First-principles data

* TaO in Pm-3m, (221) surface: r2SCAN surface energy 2.55 J/m2
* Cs₃AsTe₄ in Pnma, No. 62, (010) surface: r2SCAN+rVV10 surface energy 0.24 J/m2
* Ag₃SnGe₃SiP₆ in Fmm2, No. 42, (110) surface: r2SCAN+rVV10 surface energy 1.20 J/m2
* U₂V₂C₃ in C2/m, No. 12, (100) surface: r2SCAN surface energy 2.18 J/m2
* ordered Zr₀.₂₅Ti₀.₇₅O₂ in I4̄2d, No. 122, (112) surface: r2SCAN+rVV10 surface energy 0.96 J/m2
* MnFe3Ga in P21/m, (112) surface: r2SCAN surface energy 1.96 J/m2
* ZrCuBi in P4/nmm, No. 129, (001) surface: r2SCAN+rVV10 surface energy 0.69 J/m2
* Ba₃Sc₂O₆ in I4/mmm, No. 139, (001) surface: r2SCAN surface energy 0.56 J/m2